Computed values

r2SCAN ΔSCF on r2SCAN+rVV10 geometries run on bare, distorted (100) surface of cubic TaN, O atom (in OH; bonded to H, and to Ta of the surface) of reacted acetic acid (split into C2H3O (on Ta) and OH (on Ta)), adsorbed at a surface density of 0.65 × 10¹⁴ per cm² (remark: not checked against measurements; the thin slab distorts; the surface is metastable, as it has a lower form; the slab is probably too thin, so it may be 0.4 eV off; other products may be lower) finished: core-level O 1s binding-energy shift (relative to O bonded to H and C in gaseous AcOH, after adding the adsorbate-free surface's work function) = -5.45 eV, initial-state part of the O 1s shift (relative to O bonded to H and C in gaseous AcOH, after adding the adsorbate-free surface's work function) = -2.03 eV, final-state (screening) part of the O 1s shift (relative to O bonded to H and C in gaseous AcOH, after adding the adsorbate-free surface's work function) = -3.42 eV
LAK on r2SCAN geometries run on low-density a-InGaZnO4 model with ρ = 5.53 g·cm⁻³, O atom (bonded to 1 In, 1 Ga and 1 Zn; 3.29 Å from the defect) at an O vacancy holding two H (charge 0; as two H on metals; the missing O was bonded to 2 In and 1 Zn; nearest metals In at 2.0 Å, Zn at 2.1 Å, In at 2.1 Å, Zn at 3.6 Å and Zn at 3.6 Å) (remark: such values missed their lab check; a learned potential made the glass) finished: quadrupole coupling C_Q of ¹⁷O = 4.98 MHz
r2SCAN run on amorphous In-Ga oxide (In:Ga = 1:1), In atom (with a share of the trapped electrons; neighbours O at 2.16, 2.20, 2.24, 2.25 and 2.30 Å; nearest metal Ga at 2.95 Å; 3.12 Å from the defect) at an O vacancy holding one H (charge -1; as H on metal; the missing O was bonded to 1 In and 2 Ga; nearest metals Ga at 1.9 Å, Ga at 2.0 Å, In at 2.2 Å, In at 3.1 Å and Ga at 3.2 Å) (remark: a learned potential made the glass; it may ionize in a larger cell; metals trap two of the electrons, and in HSE06 such forms are almost never as stable as charge +1) finished: gain of s electrons in the atom's sphere (relative to the same atom without the defect) = 0.06
RPBE run on Ta diffusion along the Σ5 (310)[001] symmetric tilt grain boundary in fcc Cu (remark: the same calculation in r2SCAN missed its lab check) finished: energy of the substitutional Ta above the most stable state of Ta there = 0.00 eV, energy of the pair of substitutional Ta and a vacancy on Cu sites above the most stable state of Ta there = 0.60 eV, energy of the Ta interstitial or interstitialcy above the most stable state of Ta there = 0.31 eV
HSE06 ΔSCF on r2SCAN+rVV10 geometries run on α-cristobalite SiO2(101) with 4.9 single silanols per nm², C atom (in CH4Cl2HfN; bonded to 3 H and N) of the adsorbed product of the step O-HfCl3* + MeNH2 → O-HfCl2(NHMe)* + HCl (earlier: HfCl4 binds at O-H and loses Cl as HCl), coverage 0.61 per nm² (remark: not checked against measurements; the product may have lower forms) finished: core-level C 1s binding-energy shift (relative to C bonded to 3 H and N in gaseous MeNH2) = -0.50 eV
RPBE at r2SCAN's lattice run on 4H-silicon carbide (P6_3mc), P–O defect pair (P_{Si}–O_{C}), 4H, q = +1, Cs symmetry finished: mean distance from O to 3 Si neighbours (for the defect's O) = 1.816 Å, mean distance from P to 3 C neighbours (for the defect's P) = 1.848 Å
a collision-limit estimate on PBE0-D3(BJ) run on gas-phase reaction CaBr2 → CaBr + Br (remark: not checked against measurements) finished: log10 of an upper bound on the high-pressure rate constant in s⁻¹ (200 °C) = -30.0, log10 of an upper bound on the high-pressure rate constant in s⁻¹ (300 °C) = -21.9, log10 of an upper bound on the high-pressure rate constant in s⁻¹ (400 °C) = -16.2
HSE06 run on gallium(III) arsenide (GaAs), Si interstitial defect (Si_{i}) (remark: a lower state may be missing; the guest may have taken a host atom's site; this method missed its lab check) finished: lowest stable charge = 0.00 e
CCSD(T)//PBE0-D3(BJ) run on the gas-phase reaction SiH3(NsBu2) → SiH2 + HNsBu2 (remark: not checked against measurements) finished: activation enthalpy at 298 K (one step) = 271.3 kJ/mol
CCSD(T)//ωB97X-D3(BJ) run on gas-phase ion-pair dissociation e⁻ + GeH2F → GeHF⁺ + H⁻ + e⁻ (remark: not checked against measurements) finished: thermochemical threshold energy at 0 K = 10.93 eV
RPBE//rev-vdW-DF2 run on reaction Ni(Me-amd)2* → Ni(CH3NC(CH3)NCH2)(Me-amd)* + H* on Al/Ni-terminated NiAl(110), Me-amd: N,N'-dimethylacetamidinate (remark: this method puts whole depositions too far uphill) finished: reaction energy (each species adsorbed separately) = 0.88 eV
r2SCAN+rVV10//PBE0-D3(BJ) run on gas-phase reaction Sc(Me-amd)3 → Sc(CH3NC(CH3)NCH2)(Me-amd) + HMe-amd, HMe-amd: N,N'-dimethylacetamidine, Me-amd: N,N'-dimethylacetamidinate (remark: not checked against measurements) finished: reaction enthalpy at 298 K = 285.4 kJ/mol
rev-vdW-DF2//r2SCAN+rVV10 run on Si(100)-(2×1), with one Cl on each dimer atom, etch step (*Si)SiCl3 + HCl(g) → *SiH + SiCl4(g) (HCl breaking the last Si-Si back bond; once the site has reacted with 2 HCl), 1.18 nm² cell (remark: not checked against measurements; includes the strain of a crowded layer) finished: adsorption energy before reaction (negative if bound) = -0.15 eV
r2SCAN+rVV10 run on Hf(MeCp)2Me(OMe) adsorbed on bare Mo(110), molecularly adsorbed at 0.65 per nm² (remark: partly dissociated, with a bond stretched by over 18%; at best metastable, as a reacted form is lower in r2SCAN+rVV10) finished: shortest bond from adsorbate Hf to surface Mo = 3.02 Å, shortest bond from adsorbate C to surface Mo = 2.33 Å, shortest bond from adsorbate O to surface Mo = 2.16 Å, shortest bond from adsorbate H to surface Mo = 1.96 Å, largest change in Hf-C bond length on adsorption = 0.487 Å, largest change in Hf-O bond length on adsorption = 0.152 Å
r2SCAN run on monoclinic zirconium dioxide, F–Cl defect pair (F_{i}–Cl_{O}), charge +2, on the O site with 3 Zr at 2.05 to 2.16 Å, atom: F with 3 Zr at 2.21 to 2.38 Å, 5 O at 2.42 to 2.66 Å and 1 Cl at 2.53 Å, part of the defect finished: Bader charge of F (ground state) = -0.81 e
r2SCAN+rVV10 run on β-Si3N4(0001) covered with NH2 (6.0 nm⁻²) and NH (6.0 nm⁻²), band of the rock of CH3 bonded to N (mixed with the rock of CH3 bonded to C; the higher in wavenumber of 2 such; 3 modes per cell) at the reacting site after the step N-H* + Hf(NEtMe)4 → N-Hf(NEtMe)3* + HNEtMe, slab model with a cell area of 1.5 nm² (remark: such values missed their lab check in r2SCAN+rVV10; the product may have lower forms) finished: harmonic wavenumber of the band's lowest mode = 1223 cm-1, harmonic wavenumber of the band's highest mode = 1236 cm-1, harmonic wavenumber (as seen by a field normal to the surface) = 1235 cm-1, harmonic wavenumber (as seen by a field parallel to the surface) = 1230 cm-1
r2SCAN-D4//ωB97X-D3(BJ) run on SI2⁺ formation from gas-phase SOI2 (e⁻ + SOI2 → SI2⁺ + O + 2e⁻) (remark: not checked against measurements) finished: thermochemical threshold energy at 0 K = 12.65 eV
ωB97M-V/SMD//B3LYP-D4 with no outer waters run on reaction [Mn(H2O)6]²⁺ + HO2⁻ ⇌ [Mn(HO2)(H2O)5]⁺ + H2O in aqueous solution, ligand, in any protonation state: peroxide (remark: this method missed its lab check; the method's mean absolute error on like measurements is 8.1 log units) finished: log10 of the binding constant at 25 °C = 9.2, standard Gibbs energy of reaction at 25 °C = -52.6 kJ/mol
r2SCAN-D4//PBE0-D3(BJ) run on gas-phase reaction Ge(NMe2)4 + H2S → Ge(NMe2)3(SH) + HNMe2 (remark: not checked against measurements; the barrier from the reactants' complex may be much higher) finished: activation enthalpy at 298 K (one step, from separated reactants) = 47.8 kJ/mol
PBEsol ΔSCF on r2SCAN geometries run on β-Ga2O3 (C2/m), F on O's site, charge +1, on the O site with 3 Ga at 1.84 to 1.94 Å, atom: Ga with 3 O at 1.80 to 1.82 Å and 1 F at 1.93 Å, 1.9 Å from the defect (remark: such values missed their lab check, which had only other elements) finished: core-level Ga 2p binding-energy shift (relative to the same site in the perfect crystal) = 0.93 eV, core-level Ga 2p binding-energy shift (relative to the mean over Ga's sites in the perfect crystal) = 0.99 eV
DD-r2SCAN run on monoclinic HfO2 (P21/c), Bi on Hf's site, net spin 0 μB at charge +1 and 1 μB at charge 0 (remark: one charge is never the lowest (negative U); such values missed their lab check) finished: vertical emission energy if radiative (electron capture at charge +1) = 2.80 eV, vertical photoionization energy (electron release from charge 0) = 5.12 eV
B3LYP-D4/C-PCM run on fourth transition state in the aqueous cleavage of the Si-O bond of Si(OSiH3)F2-OSiH3 (a cluster model of SiO2) by water (helped by H2PO4⁻), 3 further explicit waters, etchant at 1 mol/L, associative path; at this point: Si-O breaks finished: Si-O distance (bond to the leaving group) = 2.269 Å, magnitude of the imaginary frequency = 160 cm-1
ωB97X-D3(BJ) run on gaseous RhMe2⁻, singlet, anion of: dimethylrhodium finished: zero-point energy = 1.861 eV
harmonic transition-state theory on RPBE//rev-vdW-DF2 run on Al(N(CH3)2)(C2H5)* → Al(N(CH3)2)* + C2H5* on the Al-terminated Al3Ti(110) surface finished: log10 of the forward rate constant in s⁻¹ (200 °C) = 4.7, log10 of the forward rate constant in s⁻¹ (300 °C) = 6.4, log10 of the forward rate constant in s⁻¹ (400 °C) = 7.5
CCSD(T)//ωB97X-D3(BJ) run on reaction AlCl(NCO)(g) + e⁻ → AlCl(g) + NCO⁻(g) (remark: not checked against measurements) finished: thermochemical threshold energy at 0 K = -0.45 eV
r2SCAN+rVV10//rev-vdW-DF2 run on the reaction SiH3SiHSiH3* → SiH3SiH* + SiH3* on Si-terminated tetragonal MoSi2(112) (remark: not checked against measurements) finished: reaction energy (each species adsorbed separately) = -0.60 eV
transition-state theory on rev-vdW-DF2//r2SCAN+rVV10 run on clean C54-TiSi2(001) surface, reaction Ru(dmpd)2 → C14H21Ru* + H* (by C-H scission; Ru(dmpd)2 = bis(2,4-dimethylpentadienyl)ruthenium), 1.57 nm² slab cell, gas phase at 10 Pa (remark: this method missed its lab check on sticking probabilities; a higher saddle may lie on the way; assumes that the H is carried off; crowded by its periodic images; includes a rearrangement of the surface; other bonds change too; the adsorbed molecule has a nearly broken bond; the slab has a lower form) finished: log10 of the net rate per site in s⁻¹, ignoring competing reactions (150 °C) = -0.1, log10 of the net rate per site in s⁻¹, ignoring competing reactions (250 °C) = 2.1, log10 of the net rate per site in s⁻¹, ignoring competing reactions (350 °C) = 3.5, log10 of the net rate per site in s⁻¹, ignoring competing reactions (450 °C) = 4.0
scalar-relativistic PBE0 run on isolated neutral K–Os atom pair, lowest-energy electronic solution found, head-on encounter, energy as ECM (remark: not checked against measurements; lacks spin-orbit coupling, which matters here) finished: distance of closest approach (at 1 eV) = 2.036 Å, distance of closest approach (at 3 eV) = 1.837 Å, distance of closest approach (at 10 eV) = 1.582 Å, distance of closest approach (at 30 eV) = 1.347 Å, distance of closest approach (at 100 eV) = 1.074 Å
RPBE//rev-vdW-DF2 run on adsorbed SiH2OC(CH3)(CHC(CH3)(O)) on NiSi2(111) with Si termination (remark: the same calculation in rev-vdW-DF2 missed its lab check) finished: formation energy (against CH4(g), H2O(g), SiH4(g) and H2(g)) = 5.61 eV
PBE0-D3(BJ) run on gas-phase reaction InEt2(hmds) → InEt(hmds) + Et, hmds: bis(trimethylsilyl)amido finished: In-C distance to the leaving ligand in the reactant = 2.164 Å, total Wiberg-Mayer bond order to the leaving ligand = 0.83, relaxed force constant of the bond that breaks = 182 N/m, Bader charge on the leaving ligand in the reactant = -0.35 e, electronic dissociation energy to unrelaxed fragments = 279 kJ/mol
ωB97M-V//ωB97X-D3(BJ) run on gaseous SnH3(CF3), name: trihydrido(trifluoromethyl)tin finished: F 2p share of the orbital emptied by vertical ionization = 36 %, Sn 5p share of the orbital emptied by vertical ionization = 22 %, C 2p share of the orbital emptied by vertical ionization = 18 %, H 1s share of the orbital emptied by vertical ionization = 9 %, C 2s share of the orbital emptied by vertical ionization = 9 %, share of the orbital emptied by vertical ionization that lies outside the free atoms' occupied shells = 5 %
r2SCAN-D4//ωB97X-D3(BJ) run on gaseous CuFCl, name: chlorofluorocopper (remark: not checked against measurements; an electronic state is unsure) finished: vertical electron affinity = 3.56 eV, adiabatic electron affinity = 3.56 eV, anion vertical detachment energy = 3.74 eV